| compound | space group | case | theory | remark | result |
|---|---|---|---|---|---|
| Al (aluminum) | Fm-3m | ruthenium atoms randomly occupying aluminum lattice sites, concentration of 2.9 per 100 host sites, no thermal vibrations, isotropic average | r2SCAN + Kubo-Greenwood on PBEsol geometries | - | residual resistivity 14.9 μΩ cm; residual resistivity per defect concentration 5.2 μΩ cm per % of sites |
| Sc on Se's site in free-standing monolayer 2H-WSe2 | - | - | HSE06 | such sites, shapes and spins missed their lab check | distance from the Sc atom to its nearest neighbour, W (charge +1) 2.83 Å; Bader charge of the Sc atom (charge +1) 1.45 e; net spin moment (charge 0) 1 μB; distance from the Sc atom to its nearest neighbour, W (charge 0) 2.71 Å; Bader charge of the Sc atom (charge 0) 1.42 e; net spin moment (charge -1) 0.0 μB |
| the reaction Si3H8* → SiH3SiH2* + SiH3* on Si-terminated Mo3Si(110) precovered with 3.7 PF3 per nm² | - | 1.35 nm² cell | r2SCAN+rVV10//rev-vdW-DF2 | the same calculation in rev-vdW-DF2 missed its lab check on clean surfaces' barriers; the layer rearranges into a higher form than its reference, and a lower one may exist | activation barrier from the adsorbed reactant 1.01 eV; reverse activation barrier from the separately adsorbed products 1.74 eV; energy of the transition state relative to the gas-phase reactant -0.56 eV; energy of the transition state less that on the clean surface, both relative to the gas 1.23 eV |
| V_O–2H complex near the interface of SiO$_{2}$ on the polar Al$_{0.25}$Ga$_{0.75}$N faces | - | interface 1, a-SiO$_{2}$ on the metal face of Al$_{0.25}$Ga$_{0.75}$N(0001), 1.0 Å into the SiO$_{2}$ | HISS | one site in one model; the passivant doesn't stay bonded at the defect; includes a wider rearrangement of the stack; the same calculation in HSE06 missed its lab check | transition level above valence band of Al0.25Ga0.75N (+4/+2) 1.67 eV |
| wurtzite Al$_{0.67}$Sc$_{0.33}$N(0001) grown on Pt(111) and capped with Pd(111), under short-circuit conditions | - | 8 cation planes thick, ordered alloy with zigzag chains of the rarer cation, fcc Pt and fcc Pd strained to fit the film, abrupt single-domain model, at the bottom electrode | r2SCAN+rVV10 | this method missed its lab check; includes any change in the interface's bonding | change in the electron barrier on polarization switching (pointing away from the electrode minus toward it) -0.34 eV; effective screening length -0.014 Å |
| the reaction Ti(CH3)2(Cp)* → Ti(CH3)2* + (Cp)* on N/Ti-terminated TiN(100) | - | - | harmonic transition-state theory on RPBE//rev-vdW-DF2 | the saddle has no imaginary mode on a rigid slab | log10 of the forward rate constant in s⁻¹ (200 °C) -4.5; log10 of the forward rate constant in s⁻¹ (300 °C) -1.3; log10 of the forward rate constant in s⁻¹ (400 °C) 1.1; log10 of the backward rate constant in s⁻¹ (300 °C, per site at unit coverages) 8.4 |
| H-terminated Si(110) (one H per surface Si) after addition of 3.2 HCl per nm² | - | recoil ejection of SiHCl2 from the surface, recoil group: whole SiHCl$_{2}$, direction: outward normal, surface attachment: 1 Si-Si bond, depth of group's Si below highest atom: 1.43 Å, cell: 1.25 nm², temperature: 0 K | HSE06 on r2SCAN geometries | the same calculation in r2SCAN missed its lab check on differences between elements' cohesive energies | frozen-atom removal energy (to take neutral SiHCl2 far away with every atom frozen) 2.80 eV |
| F ingress at the Si-terminated (111) face of TiSi$_{2}$ (C54) | - | axes a < b < c, 1.5 F atoms/nm², from its most stable site up to 2.15 Å deep to that 2.15 to 4.3 Å deep | BEEF-vdW on rescaled rev-vdW-DF2 geometries | not checked against measurements; the clean surface is partly reconstructed; a lower route may have been missed; not the effective barrier, as the route passes a lower minimum that would trap the atom | energy of the saddle point relative to the starting site (without zero-point energy) 0.65 eV |
| amorphous In-Zn oxide (In:Zn = 2:1) | - | In atom (bonded to 5 O; to 6 O without the defect; 2.56 Å from the defect) at an O vacancy (charge 0; the missing O was bonded to 4 In; nearest metals In at 2.0 Å, In at 2.0 Å, In at 2.5 Å, In at 2.6 Å and In at 3.3 Å) | r2SCAN | such values missed their lab check, which had only other elements; a learned potential made the glass; it may ionize in a larger cell; includes a lasting rearrangement of the glass | quadrupole coupling C_Q of ¹¹⁵In -152 MHz; field-gradient asymmetry η 0.82 |
| oxidative addition reaction RhCl3 + CH3CH2I → Rh(C2H5)Cl3I in the gas phase | - | - | ωB97X-D3(BJ) | a ground state's spin is unsure | activation entropy at 298 K and 1 bar (from separated reactants, triplet path) -161.5 J/(mol K); zero-point contribution to the activation enthalpy (from separated reactants, triplet path) -1.4 kJ/mol |
| gas-phase dissociation MgCp(NHtBu)⁺ → MgCp + NHtBu⁺ (rearranged) | - | - | ωB97M-V//ωB97X-D3(BJ) | not checked against measurements | dissociation energy at 0 K 1.12 eV |
| GaN (gallium(III) nitride) | - | (Ca$_{\mathrm{Ga}}$–Cd$_{\mathrm{Ga}}$) defect complex, lowest-energy structure taken separately for each charge | HSE06 | the spin is unsure; not checked against measurements | transition level above valence band (+1/0) 0.12 eV; pressure coefficient of the transition level's height above the valence band (+1/0) -3 meV/GPa; pressure coefficient of the transition level's depth below the conduction band (+1/0) 41 meV/GPa |
| SiH$_{3}$SiHSiH$_{3}$ on N(CH$_{3}$)$_{2}$-covered, Si-terminated TaSi$_{2}$(10-12) (N(CH$_{3}$)$_{2}$ coverage 3.9 nm⁻²) | - | supercell area of 1.53 nm² | rev-vdW-DF2 | this method missed its lab check on clean surfaces; the layer rearranges into a higher form than its reference, and a lower one may exist; an adsorbed state may be short-lived; an adsorbate has partly split | change in adsorption energy from the clean surface (positive if weaker) 0.91 eV |
| TiAlN$_{2}$ | I4$_{1}$/amd | vacancy-assisted In migration, ordered alloy, substitutional on the N site, paired with a N vacancy | RPBE on r2SCAN geometries | the same calculation in r2SCAN missed its lab check; an upper bound | activation energy of diffusion at a fixed vacancy concentration 1.62 eV |
| Sc in place of one Co atom 4.0 Å below the ferromagnetic Co(0001) surface | - | - | RPBE on rescaled rev-vdW-DF2 geometries | the same calculation in rev-vdW-DF2 missed its lab check on pure metals | substitution energy (Sc taken from solid Sc, Co returned to ferromagnetic solid Co) 0.24 eV |
| (0001) face of beta-Si$_{3}$N$_{4}$ carrying 6.0 NH$_{2}$ sites and 6.0 NH sites per nm² | - | band of the bend of NH bonded to two Si (mixed with the antisymmetric Si-N stretch of NH bonded to two Si; the 2nd highest in wavenumber of 3 such; one mode per cell) at the reacting site after the step N-H* + HfI4 → N-HfI3* + HI, 1.5 nm² surface cell | PBEsol | not checked against measurements; the product may have lower forms | infrared intensity (per cell, field normal to the surface) 22 km/mol |
| amorphous In-Ga-Zn oxide (In:Ga:Zn = 3:1:1) | - | O atom (bonded to 1 In and 2 Ga; 2.68 Å from the defect) at interstitial H (charge -1; as H on metal; nearest metals In at 1.8 Å, In at 2.0 Å, Ga at 3.2 Å, Zn at 3.3 Å and Ga at 3.5 Å) | LAK on r2SCAN geometries | such values missed their lab check; a learned potential made the glass; usually not the lowest form at this charge | quadrupole coupling C_Q of ¹⁷O 5.36 MHz |
| Ta$_{48}$N$_{12}$O$_{40}$ in the amorphous state | - | rapidly cooled from the melt, vibrations excluded | PBEsol + Kubo-Greenwood | the same calculation in r2SCAN missed its lab check on glasses; the true value may be far higher, owing to localization; not fully relaxed; a learned potential made the glass | residual resistivity 549 μΩ cm |
| 4H-silicon carbide | P6$_{3}$mc | (N$_{\mathrm{C}}$–N$_{\mathrm{C}}$) defect complex, lowest-energy structure taken separately for each charge | HSE06 | the pair may not be bound; not checked against measurements | transition level above the valence band top at a hydrostatic volume change of -1.5% (+2/+1) 2.810 eV; transition level above the valence band top at -2% biaxial strain in the (001) plane (+2/+1) 2.757 eV; transition level above the valence band top at -1% strain under uniaxial stress along [100] in the most favourable orientation (+2/+1) 2.706 eV |
| *CH$_{3}$CH$_{2}$I → *CH$_{3}$CHI + *H on Ru(0001) predosed with chlorine to 5.9 atoms nm⁻² | - | supercell area of 1.02 nm² | rev-vdW-DF2 | this method missed its lab check on clean surfaces' barriers; the barrier may be too high, as the path starts above the reactants' lowest state | activation barrier from the adsorbed reactant 0.95 eV; reverse activation barrier from the separately adsorbed products 0.65 eV |
| a-In–Ga–Zn–O with cation ratio In:Ga:Zn = 10:1:1 | - | In atom (with a share of the trapped electrons; neighbours O at 2.13, 2.19, 2.30, 2.35 and 2.58 Å; nearest metal In at 3.20 Å; 2.01 Å from the defect) at an O vacancy (charge 0; the missing O was bonded to 4 In; nearest metals In at 1.8 Å, In at 2.0 Å, In at 2.4 Å, In at 2.7 Å and In at 3.9 Å) | r2SCAN | a learned potential made the glass | gain of s electrons in the atom's sphere (relative to the same atom without the defect) 0.05 |
| α-cristobalite SiO$_{2}$(101) surface with 4.9 single silanol groups per nm² | - | band of the O-H stretch of hydrogen-bonded OH bonded to Si (one mode per cell) at the reacting site before the step O-MoOCl3* + H → O-MoOCl2* + HCl (earlier: MoOCl4 binds at O-H and loses Cl as HCl), 1.6 nm² surface cell | rev-vdW-DF2 | - | mean length of the stretching bonds 0.979 Å |
| the reaction Ir(CH2CHCH2)(CO)3(g) + 19/4 O2(g) → Ir(s) + 6 CO2(g) + 2 H2(g) + 1/2 H2O(g) | - | - | rev-vdW-DF2 | this method missed its lab check, putting depositions too far uphill | electronic reaction energy -20.84 eV; reaction free energy with each gas at 1 bar (200 °C) -22.22 eV; reaction free energy with each gas at 1 bar (300 °C) -22.46 eV; reaction free energy with each gas at 1 bar (400 °C) -22.72 eV |
| reaction of HBr with Cd(OH)(H$_{2}$O)$_{2}$–TeH (model compound for CdTe) that cleaves the Cd–Te linkage in aqueous solution | - | 1 M pre-complexed etchant, +3 explicit H2O, new metal-ligand bond forms first | LC-ωPBE-D3(BJ)/SMD//B3LYP-D4 | this method missed its lab check; the change with temperature is unreliable; the metal has fewer neighbors than in many solids, so may react far more easily than its film; the metal may hold too few waters; ωB97M-V's barriers on metals are below measured ones | log10 of the Eyring rate per bond in s⁻¹ (80 °C, 1 mol/L of preassociated etchant) 5.5 |
| pristine Ag(111) | - | ordered monolayer of the carboxylic acid C12H24O3 (R-COOH → RCOO* + ½ H2, R = 11-hydroxyundecyl), grafting density 4.63 molecules/nm², 1 per simulation cell | rev-vdW-DF2 | this kind of calculation missed its lab check; such changes were mostly too negative | change in work function on coating 0.05 eV |
| S diffusion along the Rh(111)/Al-terminated α-Al$_{2}$O$_{3}$(0001) coincidence interface | - | 3:1 surface unit cells, twist angle 30°, in-plane strain in Al$_{2}$O$_{3}$ of -2.2% and -2.2% | r2SCAN | this method missed its lab check; an idealized interface; the cell's two interfaces act on each other across the thin layer | energy of the substitutional S above the most stable state of S there 0.00 eV; energy of the pair of substitutional S and a vacancy on Rh sites above the most stable state of S there 0.47 eV; energy of the S interstitial or interstitialcy above the most stable state of S there 1.17 eV |
| the product complex of the gas-phase abstraction RhF6 + SiCl3 → RhF5 + SiCl3F | - | triplet | ωB97X-D3(BJ) | - | Rh-F distance (bond that the reaction breaks) 2.17 Å; Rh-F Mayer bond order (bond that the reaction breaks) 0.21; Si-F distance (bond that the reaction forms) 1.64 Å; Si-F Mayer bond order (bond that the reaction forms) 0.87 |
| tetragonal PTO | P4mm | Ar$_{\mathrm{i}}$ | r2SCAN | the guest may have taken a host atom's site | Bader charge of the Ar atom (defect charge +4) -0.02 e; Bader charge of the Ar atom (defect charge +2) -0.04 e; Bader charge of the Ar atom (defect charge 0) -0.04 e |
| transition state of the gas-phase abstraction Ir(EtCp)(CO)2 + OH → Ir(cyclo[C(CH2CH2)CHCHCHCH])(CO)2 + H2O | - | on the doublet potential energy surface | ωB97X-D3(BJ) | - | magnitude of the imaginary frequency 1232 cm-1; total Hirshfeld charge on the first reactant's atoms 0.16 e; net spin population on the first reactant's atoms 0.40 |
| gaseous GeH2(OMe2) | - | name: (dimethyl ether)dihydridogermanium | binary-encounter-Bethe (BEB) theory on G0W0 levels//ωB97X-D3(BJ) | not checked against measurements | total electron-impact ionization cross section at 70 eV 12.9 Å²; total electron-impact ionization cross section at 100 eV 12.3 Å²; total electron-impact ionization cross section at 200 eV 9.45 Å²; total electron-impact ionization cross section at 500 eV 5.44 Å²; total electron-impact ionization cross section at 1000 eV 3.28 Å² |
| ordinary Al–O bond in the vicinity of the interface of amorphous Al$_{2}$O$_{3}$ on amorphous SiO$_{2}$ | - | 0.6 Å into the amorphous Al2O3 from interface 1, total charge 0, reaction: among the atoms of Al-O + HF, a step that breaks Al-O, Al-O, Al-F and O-H and forms Al-F, Al-F, O-H and O-H | HISS | one path at one site in one model; a more direct path may be much lower; not checked against measurements | forward barrier 2.62 eV; reverse barrier 2.27 eV |
| amorphous phase of ZrSiO$_{4}$ | - | one Ne atom, at one cell's bottleneck, in a ring of 5 Zr, 4 Si and 9 O atoms, centred 2.06 Å from the nearest atom of the undisturbed glass, closest contact Ne to O 2.34 Å | rev-vdW-DF2 on r2SCAN+rVV10 geometries | not checked against measurements; a learned potential made the glass | barrier to permeation (highest point of the easiest path through the glass, relative to the free gas) 0.96 eV; barrier to diffusion (highest point of the easiest path through the glass, relative to the lowest site) 0.85 eV |